PBEsol gives In_Si (site 4 of 5) in SiGe (Cm) (1 out of 15) (remark: doubtful) a substitutional energy of 0.82 eV.

PBEsol gives Al substituting for Ge in GeSb2Te4 (R-3m) (1 in 4) (remark: doubtful) a substitutional energy of -0.63 eV.

LDA predicts that Cd substituting for In (next to 1 S and 3 Te) in In2Te2S (Cm) (1 in 12) (remark: doubtful: it includes the strain energy of another functional's geometry) has a substitutional energy of -0.03 eV.

MACE-MPA-0+D3(BJ) (machine-learned potential) predicts that P substituting for Se in SbSeI (Pnma) (1 in 8) has a substitutional energy of 1.32 eV.